Computed values

r2SCAN+rVV10 with HSE06 band edges run on 2H-tungsten diselenide [P63/mmc, hexagonal], substitutional Pb impurity at the W site (Pb_W) (remark: a charge may not be stable) finished: most positive stable charge = 1 e
HSE06 on r2SCAN geometries run on amorphous oxide of In and Ga in the atomic ratio 3:1, In atom (bonded to 6 O; 3.72 Å from the defect) at interstitial H (charge +1; as a hydroxyl; nearest metals In at 2.6 Å, In at 2.6 Å, Ga at 2.8 Å, In at 2.8 Å and In at 3.2 Å) (remark: such values missed their lab check, which had only other elements; a learned potential made the glass; includes a lasting rearrangement of the glass; the sign means little, as η is near 1) finished: QCC C_Q for In-115 = 118 MHz
DFT (LDA) run on polar orthorhombic (Pca21) HfO2 with Ti on 12.5% of the cation sites, (111) film at 0% biaxial strain, one quasi-random Hf28Ti4O64 cell, single domain, axis 1 the long one and 3 along the polarization as counted from fluorite (remark: not checked against measurements) finished: piezoelectric coefficient e33 = -1.60 C m⁻², piezoelectric coefficient e31 = -1.90 C m⁻², piezoelectric coefficient e32 = -1.66 C m⁻², piezoelectric coefficient e15 = -0.34 C m⁻², piezoelectric coefficient e24 = 0.81 C m⁻²
PBEsol on r2SCAN geometries run on cadmium sulphide [P63mc, hexagonal], substitutional I solute on the S site at the (0001) deformation fault (I2), charge +1 (remark: not checked against measurements) finished: dopant segregation energy at the site closest to the fault plane, taken from the side of the polar fault with the lower dopant energy, negative values meaning segregation is favored = 0.016 eV, dopant segregation energy at the most favorable site near the fault, taken from the side of the polar fault with the lower dopant energy, negative values meaning segregation is favored = 0.003 eV
DFT-r2SCAN run on macedonite (PTO), substitutional W impurity at the Ti site (W_Ti) (remark: the spin is unsure) finished: number of unpaired electrons per defect of charge +2 = 0.0, number of unpaired electrons per defect of charge +1 = 1
CCSD(T)//ωB97X-D3(BJ) run on gas-phase dissociative electron attachment e⁻ + VO(OiPr) → V(OiPr)⁻ + O (remark: not checked against measurements; some of this molecule's thresholds have a large triples correction) finished: thermochemical threshold Eth(0 K) = 5.84 eV
scalar-relativistic r2SCAN run on two-atom system of uncharged Zn and W in free space, lowest electronic state found finished: E(HOMO) at a distance of 2.4 Å = -4.37 eV
DFT (LDA) run on Zn-Ti co-doped wurtzite Al0.67Sc0.33N with 4.17% Zn and 4.17% Ti on the cation sites, stress-free, one quasi-random Al28Sc16Ti2Zn2N48 cell, single domain (remark: the same calculation in r2SCAN+rVV10 missed its lab check) finished: piezoelectric strain coefficient d33 = 46.5 pm/V, piezoelectric strain coefficient d31 = -16.2 pm/V, piezoelectric strain coefficient d15 = -2.4 pm/V, piezoelectric strain coefficient d33,f of a laterally clamped film, along c = 18.72 pm/V
scalar-relativistic MP2 run on two-atom system of uncharged Si and Ag in free space, lowest electronic state found, head-on collision, by centre-of-mass energy (remark: not checked against measurements) finished: minimum approach distance at an energy of 3000 eV = 0.364 Å
harmonic transition-state theory on r2SCAN+rVV10//rev-vdW-DF2 run on reaction Rh(CH3CH(CH2)CH3)F* → RhF* + CH3CH(CH2)CH3* on Al/Rh-terminated RhAl(110) (remark: the same calculation in rev-vdW-DF2 missed its lab check on barriers; further bonds break past the saddle) finished: lg(k_fwd/s⁻¹) at 200 °C = 2.1, lg(k_fwd/s⁻¹) at 300 °C = 4.0, lg(k_fwd/s⁻¹) at 400 °C = 5.4, common logarithm of the rate constant of the back reaction in s⁻¹ per site, at 300 °C and unit coverages = 11.2
r2SCAN on HSE06 geometries run on ordered Hf0.5Zr0.5O2 [Pc, monoclinic], substitutional Ga impurity at the Hf site (Ga_Hf), polar orthorhombic phase, Hf and Zr in alternate (001) planes, charge +1, spin 1, about C1 symmetry, nucleus: Ga with 5 O at 1.90 to 2.04 Å, part of the defect, 2.01 Å from the atom with the most spin (remark: a lower, rearranged state exists; the isotropic part lacks core polarization; in a test radical the isotropic part was over 25% off the all-electron value) finished: Fermi contact term for ⁶⁹Ga = -48.9 MHz, ⁶⁹Ga anisotropic hyperfine parameter b (A∥ = a + 2b) = -0.74 MHz
r2SCAN-D4//ωB97X-D3(BJ) run on gaseous SiH2F, name: fluorosilyl radical (remark: not checked against measurements) finished: vertical ionization potential = 9.26 eV, electron affinity at the fixed neutral geometry = 0.74 eV, anion vertical detachment energy = 1.82 eV
RPBE//rev-vdW-DF2 run on splitting of chemisorbed SiClI2 into adsorbed SiClI and an iodine adatom on Si-terminated CoSi2(111) finished: forward activation barrier from the adsorbed reactant = 0.04 eV
DFT-r2SCAN run on Bi at the Σ5 (310)[001] symmetric tilt grain boundary in fcc Cu, substituting on the most open Cu site, one solute atom per 0.81 nm² (remark: this method missed its lab check) finished: segregation energy from substitutional solution in bulk copper (negative when the solute is bound) = -1.56 eV
DFT (LDA) run on wurtzite-type GaN containing Hf at 12.5% of cation sites and charge-balancing cation vacancies at 4.17% of cation sites, stress-free, one quasi-random Ga40Hf6N48 cell (remark: not checked against measurements) finished: open-circuit LA velocity along c, vL^D = 6.66 km s⁻¹
RPBE run on iridium [Fm-3m, cubic], in compression along [111], other stresses relaxed finished: true stress in compression at 0.8% strain = 4.87 GPa, true stress in compression at 2% strain = 12.7 GPa, true stress in compression at 4% strain = 26.9 GPa, true stress in compression at 6% strain = 42.4 GPa, true stress in compression at 8% strain = 58.9 GPa
rev-vdW-DF2 run on surface-bound Al(CH3CH(CH2)CH3)F on the aluminum/nickel-terminated (110) facet of NiAl finished: d(Al_ads–Ni_surf), shortest = 2.45 Å, shortest adsorbate-surface Al-Al bond length = 2.74 Å, d(F_ads–Al_surf), shortest = 1.94 Å, length of the Al–C bond in the adsorbed state = 1.97 Å, longest intra-adsorbate C-C bond length = 1.54 Å, length of the Al–F bond in the adsorbed state = 1.82 Å
rev-vdW-DF2 run on CoCp(CO)2 adsorbed on bare W(110), coverage 0.88 per nm², intact (remark: the same calculation in r2SCAN+rVV10 missed its lab check; at best metastable, as a reacted form is lower in r2SCAN+rVV10) finished: binding energy to the surface (negative if bound) = -4.15 eV
ωB97M-V/SMD//B3LYP-D4 run on Ge–H bond rupture by F⁻(aq) in the Ge model cluster Ge(GeH3)F2–H, 3 further explicit waters, etchant at 1 mol/L, associative path (remark: this method missed its lab check) finished: Gibbs free energy of the reactant complex relative to the separated reactants at 25 °C = 33.5 kJ/mol, ΔG of the first intermediate (adduct) vs. separated reactants at 25 °C = 4.0 kJ/mol, ΔG(separated reactants → transition state 2) for forming the Ge–O bond at 25 °C = 61.3 kJ/mol, Gibbs free energy of the second intermediate (adduct) relative to the separated reactants at 25 °C = 57.2 kJ/mol, Gibbs energy of the third transition state relative to the separated reactants (Ge-H breaks and 3 H transfers, 25 °C) = 142.5 kJ/mol, product-complex free energy at 25 °C, referenced to the free reactants = -24.0 kJ/mol
rev-vdW-DF2 run on reaction Ru(chd)(CO)3* + O* → Ru(CO)3* + cyclo[CH(O)CH2CH2CHCHCH]* on Ru(0001) precovered with 5.0 O per nm², 1.59 nm² cell, chd: 1,3-cyclohexadiene (remark: this method missed its lab check on clean surfaces' barriers; the layer rearranges into a higher form than its reference, and a lower one may exist; only an estimate, as no saddle converged) finished: activation barrier from reactants adsorbed at infinite separation = 2.79 eV
CCSD(T)//ωB97X-D3(BJ) run on gas-phase dissociative ionization e⁻ + BMe(NMe2) → BMe⁺ + NMe2 + 2 e⁻ (remark: not checked against measurements) finished: thermochemical threshold Eth(0 K) = 12.92 eV
rev-vdW-DF2 run on AlH2(CH3)(a) → AlH2(a) + CH3(a) at the Al-terminated RuAl(100) surface (remark: this method missed its lab check) finished: forward activation barrier from the adsorbed reactant = 1.18 eV, saddle-point energy with respect to the gaseous reactant = -1.23 eV
DFT-PBEsol run on Ruddlesden-Popper Ca3Zr2O7, (001) film at 0% biaxial strain, space group Cmc21, the ideal Ruddlesden-Popper cell's axes a ≤ b, single domain at 0 K and fixed strain (remark: not checked against measurements) finished: effective dielectric constant perpendicular to the film plane over a ±1 MV/cm field range = 23.7, field-induced polarization perpendicular to the film at 1 MV/cm = 2.01 μC cm⁻², stored energy density at an out-of-plane field of 1 MV/cm = 1.00 J/cm³
RPBE//rev-vdW-DF2 run on SiClF on the Si-terminated (110) surface of Mo3Si (remark: the same calculation in rev-vdW-DF2 missed its lab check) finished: energy of formation from HF(g), SiH4(g), HCl(g) and H2(g) = -2.05 eV
DFT-HSE06 run on substitutional N at the O site in a-InGaZnO with In:Ga:Zn = 2:1:1, at an O site originally bonded to Zn at 1.98 Å, In at 2.07 Å, In at 2.15 Å, In at 2.28 Å (remark: a learned potential made the glass; not checked against measurements, and a related check on crystals missed; one site in one model) finished: trap level Et − Ev (+/−) = 1.66 eV
DFT-r2SCAN run on low-density non-crystalline InGaZnO4 (mass density 5.53 g/cm³), O atom (bonded to 1 In, 1 Ga and 1 Zn; 3.38 Å from the defect) at interstitial H (charge +1; as a hydroxyl; nearest metals Ga at 2.3 Å, Zn at 2.6 Å, Zn at 2.7 Å, Ga at 2.9 Å and In at 3.1 Å) (remark: not checked against measurements; a learned potential made the glass; without the cell's charged background, about 0.2 eV higher per unit of positive charge; with the core hole its sign may differ) finished: initial-state O 1s core-level shift (CLS) from the mean O binding energy in the defect-free film = 0.43 eV, initial-state ΔBE(O 1s) vs. the same atom without the defect = 0.27 eV
scalar-relativistic r2SCAN run on two-atom system of uncharged Ti and Pd in free space, lowest electronic state found, spin-unrestricted finished: ⟨S²⟩ value at R = 0.25 Å = 0.00, ⟨S²⟩ value at R = 0.3 Å = 0.00, ⟨S²⟩ value at R = 0.35 Å = 0.00, ⟨S²⟩ value at R = 0.4 Å = 0.00, ⟨S²⟩ value at R = 0.45 Å = 0.00, ⟨S²⟩ value at R = 0.5 Å = 2.01
RPBE run on isolated Rh adatom on Rh(111) with 0.25 ML of Sn substituted into the surface layer (remark: not checked against measurements; the added element's arrangement is assumed) finished: lowest hopping diffusion barrier = 0.265 eV
B2GP-PLYP-D3(BJ)//ωB97X-D3(BJ) run on gas-phase dissociative ionization e⁻ + SiCl2(NMe2) → SiCl2⁺ + NMe2 + 2 e⁻ (remark: not checked against measurements) finished: thermochemical threshold Eth(0 K) = 11.84 eV
rev-vdW-DF2//r2SCAN+rVV10 run on HfF4 (100) with one HfF4 unit added, reaction Hf(acac)2* + F* + Sn(acac)2(g) → Hf(acac)3* + SnF(acac)(g) at the added Hf atom (originally bonded to 6 F), 1.52 nm² cell (remark: not checked against measurements; a state may be metastable; crowded by its periodic images) finished: ligand uptake energy (negative = exothermic) = -0.35 eV
r2SCAN ΔSCF on r2SCAN+rVV10 geometries run on hydroxylated (-111) face of monoclinic-phase HfO2 bearing 2.3 terminal and 2.3 bridging OH groups per square nanometer, surface O atom (bonded to Hf, and to Hf of the adsorbate; accepting an H bond from O; level with the adsorbate-free surface's top heavy atom) beside the adsorbed product of the step O-Hf(NEt2)3* + H2O → O-Hf(NEt2)2(OH)* + HNEt2 (earlier: Hf(NEt2)4 binds at O-H and loses NEt2 as HNEt2), coverage 0.76 per nm² (remark: its lab check passed, but had no case like this; the product may have lower forms) finished: O 1s core-level binding energy (CLBE, from the surface's pre-adsorption vacuum level, aligned to one measured peak) = 534.95 eV, O 1s core-level shift with respect to the substrate line = -0.25 eV, initial-state component of the O 1s binding energy shift with respect to the substrate line = -0.28 eV, O 1s final-state shift vs. the substrate line = 0.03 eV
RPBE//rev-vdW-DF2 run on loss of one H atom from adsorbed CH3CH2OH to the Mo(110) surface, leaving CH3CHOH* and H*, at a CH2CHCHCH2 precoverage of 1.8 per nm², 1.12 nm² cell (remark: not checked against measurements) finished: reaction energy with each species adsorbed separately = -0.16 eV